Computed values

Compound & Case & Method & Remark & Result \\
\hline
the gas-phase dissociative electron attachment e⁻ + Ge(CF3) → Ge + CF3⁻ & - & CCSD(T)//ωB97X-D3(BJ) & not checked against measurements; an atom's spin-orbit lowering may be too small & thermochemical threshold at 0 K 0.79 eV \\
gas-phase dissociative ionization e⁻ + CoMe → Co⁺ + CH3 + 2 e⁻ & - & CCSD(T)//ωB97X-D3(BJ) & not checked against measurements; spin-contaminated & thermochemical threshold at 0 K 9.95 eV \\
atomic O adsorbed on Cu(100), with half a layer of Cl in fourfold hollows (c(2×2)) & surface coverage 0.99 /nm² & rev-vdW-DF2 & not checked against measurements & adsorption energy (negative if bound) -4.04 eV; E_ads (vs. ½ O2) -0.96 eV \\
4H-SiC & substitutional Mo impurity at the Si site, 2a site, CN = 4 (C), d_avg = 1.88 Å & HSE & - & dNN(Mo–C) at q = +2 1.94 Å; displacement of Mo from the lattice site in charge state +2 0.05 Å; dNN(Mo–C) at q = +1 1.97 Å; displacement of Mo from the lattice site in charge state +1 0.07 Å; dNN(Mo–C) at q = 0 2.02 Å; displacement of Mo from the lattice site in charge state 0 0.09 Å \\